With DFT-HSE06, we obtain for a defect pair of substitutional fluorine on the oxygen site and a nitrogen interstitial in baddeleyite-type HfO2 (defect charge +1, S = 1/2, O position (3 × Hf, d_avg = 2.08 Å), ~C1 point symmetry) (remark: this charge is never the stable one) a net unpaired spin on all fluorine atoms combined of 0.00 electrons, a net unpaired spin on all hafnium atoms combined of -0.01 electrons, a net unpaired spin on all nitrogen atoms combined of 0.73 electrons and a net unpaired spin on all oxygen atoms combined of 0.28 electrons.
With r²SCAN on HSE06 geometries, we obtain for a defect pair of a fluorine interstitial and a fluorine interstitial in GaInO4Zn (P2/m, monoclinic) (Ga/Zn order: rows, defect charge: -1, electron spin S: 1/2, approx. point group: Cs) (remark: this charge is never the stable one) a net unpaired spin on all fluorine atoms combined of 0.01 electrons, a net unpaired spin on all gallium atoms combined of -0.02 electrons, a net unpaired spin on all indium atoms combined of 0.00 electrons, a net unpaired spin on all oxygen atoms combined of 0.98 electrons and a net unpaired spin on all zinc atoms combined of 0.03 electrons.
With PBEsol on HSE06 geometries, we obtain for a defect pair of substitutional fluorine on the oxygen site and a vacant silicon site in α-quartz O2Si (spin-1/2 center with charge -2 and roughly C1 symmetry) (remark: HSE06, which gave the structure, may spread the hole too far) a net unpaired spin on all fluorine atoms combined of 0.00 electrons, a net unpaired spin on all oxygen atoms combined of 0.97 electrons and a net unpaired spin on all silicon atoms combined of 0.03 electrons.
With r²SCAN on HSE06 geometries, we obtain for a defect pair of substitutional fluorine on the oxygen site and a hydrogen interstitial in HfO4Zr (Pc, monoclinic) (polar orthorhombic phase, alternating Hf/Zr (001) layers, charge state -1, S = 1/2, O site coordinated by 1 Hf and 2 Zr (average distance 2.11 Å), approximately C1 symmetry) (remark: this charge is never the stable one) a net unpaired spin on all fluorine atoms combined of 0.04 electrons, a net unpaired spin on all hydrogen atoms combined of 0.07 electrons, a net unpaired spin on all hafnium atoms combined of 0.04 electrons, a net unpaired spin on all oxygen atoms combined of 0.22 electrons and a net unpaired spin on all zirconium atoms combined of 0.63 electrons.
Calculations on F on O's site in monoclinic ZrO2 (P21/c) (charge 0, spin 1/2, on the O site with 3 Zr at a mean 2.09 Å, about C1 symmetry) with PBEsol on HSE06 geometries yield a net unpaired spin on all fluorine atoms combined of 0.01 electrons, a net unpaired spin on all oxygen atoms combined of 0.30 electrons and a net unpaired spin on all zirconium atoms combined of 0.69 electrons.
With DFT-HSE06, we obtain for a defect pair of substitutional fluorine on the oxygen site and a vacant zinc site in wurtzite OZn (spin-1/2 center with charge 0 and roughly C1 symmetry) a net unpaired spin on all fluorine atoms combined of 0.00 electrons, a net unpaired spin on all oxygen atoms combined of 0.98 electrons and a net unpaired spin on all zinc atoms combined of 0.02 electrons.
With DD-PBE0 on HSE06 geometries, we obtain for a defect pair of substitutional germanium on the indium site and a fluorine interstitial in bixbyite In2O3 (Ia-3, cubic) (defect charge +1, S = 1/2, In position (6 × O, d_avg = 2.18 Å), ~C1 point symmetry) (remark: a lower, rearranged state exists) a net unpaired spin on all fluorine atoms combined of 0.05 electrons, a net unpaired spin on all germanium atoms combined of -0.01 electrons, a net unpaired spin on all indium atoms combined of -0.01 electrons and a net unpaired spin on all oxygen atoms combined of 0.97 electrons.